1. RhPdTe$_{4}$ in P2/m, #10: r2SCAN+rVV10 (remark: metallic, and in good metals electrons carry most of the heat) bulk over shear modulus 2.12, longitudinal sound speed 3.47 km/s, transverse sound speed 1.87 km/s, mean sound speed 2.08 km/s, Debye temperature 214 K, minimum lattice thermal conductivity 0.48 W/(m K)
2. Ni$_{3}$CuSe$_{4}$ in P$\bar{4}$m2, #115: r2SCAN (remark: metallic, and in good metals electrons carry most of the heat) bulk over shear modulus 5.60, longitudinal sound speed 4.00 km/s, transverse sound speed 1.52 km/s, mean sound speed 1.72 km/s, Debye temperature 192 K, minimum lattice thermal conductivity 0.55 W/(m K)
3. strontium peroxide (SrO$_{2}$) in C2/c, #15: r2SCAN bulk over shear modulus 2.15, longitudinal sound speed 4.99 km/s, transverse sound speed 2.67 km/s, mean sound speed 2.98 km/s, Debye temperature 360 K, minimum lattice thermal conductivity 0.95 W/(m K)
4. AgCuNiF6 in P-31c: r2SCAN+U bulk over shear modulus 3.54, longitudinal sound speed 4.41 km/s, transverse sound speed 2.00 km/s, mean sound speed 2.25 km/s, Debye temperature 287 K, minimum lattice thermal conductivity 0.86 W/(m K)
5. BiSbTeSe$_{2}$ in R3m, #160: r2SCAN+rVV10 bulk over shear modulus 1.63, longitudinal sound speed 2.99 km/s, transverse sound speed 1.74 km/s, mean sound speed 1.93 km/s, Debye temperature 185 K, minimum lattice thermal conductivity 0.37 W/(m K)
6. MnCo2InC in P4/mmm: r2SCAN (remark: metallic, and in good metals electrons carry most of the heat) bulk over shear modulus 1.74, longitudinal sound speed 5.45 km/s, transverse sound speed 3.11 km/s, mean sound speed 3.46 km/s, Debye temperature 448 K, minimum lattice thermal conductivity 1.2 W/(m K)
7. VCa$_{2}$O$_{4}$Cl in Pbcm, #57: r2SCAN bulk over shear modulus 1.75, longitudinal sound speed 6.06 km/s, transverse sound speed 3.45 km/s, mean sound speed 3.84 km/s, Debye temperature 458 K, minimum lattice thermal conductivity 1.2 W/(m K)
8. YGe in I4$_{1}$/amd, #141: r2SCAN (remark: metallic, and in good metals electrons carry most of the heat) bulk over shear modulus 2.54, longitudinal sound speed 4.65 km/s, transverse sound speed 2.36 km/s, mean sound speed 2.65 km/s, Debye temperature 278 K, minimum lattice thermal conductivity 0.65 W/(m K)